* MnP-type NiSi in Pnma, Nb on Ni's site: GGA-PBEsol (remark: not checked against measurements) relaxation volume ΔV_rel 11.6 Å^3, formation energy sensitivity to equibiaxial tensile strain in the (001) plane, ∂E_form/∂ε -98 meV/%, ∂E_form/∂ε for [100] uniaxial loading with free lateral relaxation, tensile strain positive -63 meV/%
* wurtzite AlN, point defect Ag_Al, global-minimum configuration found for each charge state: HSE (remark: not checked against measurements) relaxation volume for q = -2, EF at the VBM 11.4 Å^3, V_rel (q = -2, EF = CBM) -2.6 Å^3, rate of change of the formation energy with equibiaxial tensile strain in (001), charge -2, Fermi level at the top of the valence band -431 meV/%, rate of change of formation energy with axial tensile strain, stress applied along [100] only, charge -2, electron chemical potential at the valence band maximum -153 meV/%
* monoclinic ZrO2 in P2_1/c, #14, H_i–Cl_O pair, global-minimum configuration found for each charge state: r²SCAN (remark: not checked against measurements) relaxation volume for q = -1, EF at the VBM 8.5 Å^3, V_rel (q = -1, EF = CBM) 8.3 Å^3
* Au in Fm-3m, #225, point defect Pd_Au: r²SCAN (remark: the same calculation in PBEsol missed its lab check) relaxation volume ΔV_rel -2.8 Å^3, formation energy sensitivity to equibiaxial tensile strain in the (111) plane, ∂E_form/∂ε 15 meV/%, ∂E_form/∂ε for [100] uniaxial loading with free lateral relaxation, tensile strain positive 2 meV/%
* Al in Fm-3m, Ag on Al's site: GGA-PBEsol (remark: this method missed its lab check) relaxation volume ΔV_rel 0.2 Å^3, formation energy sensitivity to equibiaxial tensile strain in the (111) plane, ∂E_form/∂ε -1 meV/%, ∂E_form/∂ε for [100] uniaxial loading with free lateral relaxation, tensile strain positive 0 meV/%
* Zr4Al3 in P6/mmm, #191, point defect V_Al: r²SCAN ΔV_rel, 112-site supercell -3.1 Å^3
* ferroelectric orthorhombic HfO2, H_i–Mg_Hf pair, global-minimum configuration found for each charge state: r²SCAN (remark: not checked against measurements) relaxation volume for q = -1, EF at the VBM 1.9 Å^3, V_rel (q = -1, EF = CBM) 0.2 Å^3, rate of change of the formation energy with equibiaxial tensile strain in (001), charge -1, Fermi level at the top of the valence band -7 meV/%, rate of change of formation energy with axial tensile strain, stress applied along [100] only, charge -1, electron chemical potential at the valence band maximum 13 meV/%
* TiAlN2 in I41/amd, O migration by the interstitial mechanism, at rest O takes a site of N and pushes that atom out, at the highest saddle for diffusion in three dimensions, O next to 1 N and 1 Al, host N displaced off the lattice sites: r²SCAN (remark: rough, from a coarse k-mesh) relaxation volume ΔV_rel 11.2 Å^3
* 4H-SiC in P6_3mc, #186, V_C–V_C pair, global-minimum configuration found for each charge state: r²SCAN (remark: not checked against measurements) relaxation volume for q = +2, EF at the VBM -1.4 Å^3, V_rel (q = +2, EF = CBM) -0.7 Å^3, rate of change of the formation energy with equibiaxial tensile strain in (001), charge +2, Fermi level at the top of the valence band 212 meV/%, rate of change of the formation energy with uniaxial-stress tensile strain along [100], q = +2, Fermi energy at the valence band edge, lowest value over orientations 29 meV/%, formation energy change per unit tensile strain under [100] uniaxial stress, highest value over orientations, q = +2, EF at the valence band maximum 113 meV/%
* zinc-blende InP in F-43m, interstitial P, in its lowest form at each charge: DD-r2SCAN relaxation volume of the defect with charge 0 23.4 Å^3, minimum dE_f/dε over defect orientations for biaxial tensile strain in the (001) plane, charge state 0 -109 meV/%, biaxial strain coefficient of the defect formation energy ((001) plane, tensile positive), highest value over all orientations, charge state 0 -66 meV/%, rate of change of the formation energy with uniaxial-stress tensile strain along [110], q = 0, lowest value over orientations -81 meV/%, strain derivative of the defect formation energy for uniaxial stress along [110] (tensile strain positive), charge state 0, maximum over defect orientations 6 meV/%
* hcp Co, point defect Zn_Co: GGA-PBEsol (remark: the same calculation in RPBE missed its lab check) relaxation volume ΔV_rel 1.9 Å^3, formation energy sensitivity to equibiaxial tensile strain in the (001) plane, ∂E_form/∂ε -39 meV/%, ∂E_form/∂ε for [100] uniaxial loading with free lateral relaxation, tensile strain positive -11 meV/%
* diamond cubic Si in Fd-3m, Sn on Si's site next to interstitial N, in its lowest form at each charge: HSE relaxation volume for q = -1, EF at the VBM 13.4 Å^3, V_rel (q = -1, EF = CBM) 16.2 Å^3, minimum dE_f/dε over defect orientations for biaxial tensile strain in the (001) plane, q = -1, EF at the VBM -196 meV/%, maximum dE_f/dε over defect orientations for biaxial tensile strain in the (001) plane, q = -1, EF at the VBM 83 meV/%, rate of change of the formation energy with uniaxial-stress tensile strain along [110], q = -1, Fermi energy at the valence band edge, lowest value over orientations -119 meV/%, formation energy change per unit tensile strain under [110] uniaxial stress, highest value over orientations, q = -1, EF at the valence band maximum 101 meV/%